Crystal & Symmetry & Case & Theory & Remark & Result \\
\hline
SrLaLiSSe$_2$ & Cmcm & - & r2SCAN+D3(BJ)-ATM & - & hole mass (harmonic mean over directions) 0.784 m_e \\
CuSiSbS & R3m & - & DFT (r2SCAN) & - & hole mass (harmonic mean over directions) 0.294 m_e \\
KCaI$_2$Br & P1 & - & MS-PBEl & doubtful & hole mass (harmonic mean over directions) 3.546 m_e \\
MgAg$_2$SnSe$_4$ & I-42m & - & rMS-RPBEl & doubtful: the gap is so narrow that the bands may be inverted & hole mass (harmonic mean over directions) 0.162 m_e \\
Na$_2$PbHgCl$_6$ & R3 & - & vdW-DF2 & - & hole mass (harmonic mean over directions) 2.769 m_e; highest zone-centre vibration of the computed cell 216.7 cm⁻¹ \\
HfPt$_3$S$_8$ & P-3m1 & - & MVS & - & hole mass (harmonic mean over directions) 1.699 m_e \\
CdMgSSe & P-4m2 & - & DFT (r2SCAN) & - & hole mass (harmonic mean over directions) 0.497 m_e \\
BaCa$_2$Ta$_2$O$_8$ & R3m & - & WC & doubtful & hole mass (harmonic mean over directions) 2.580 m_e \\
Rb$_2$GaAlO$_4$ & I-4 & - & WC & - & hole mass (harmonic mean over directions) 2.314 m_e \\
InAlN$_2$ & P3m1 & under uniaxial strain of +0.5% in the [0001] direction & vdW-DF-cx & - & hole mass (harmonic mean over directions) 0.412 m_e \\
CuAgZnGeS$_4$ & I-4 & - & PBEsol+D3(BJ) & - & hole mass (harmonic mean over directions) 0.252 m_e; highest zone-centre vibration of the computed cell 384.6 cm⁻¹ \\
Zn$_2$SiGeSe$_6$ & R3 & - & r2SCAN+D3(BJ) & - & hole mass (harmonic mean over directions) 0.348 m_e; highest zone-centre vibration of the computed cell 360.7 cm⁻¹; energy of mixing from ZnGeSe3 and ZnSiSe3 in the R-3 structure 0.899 meV/atom \\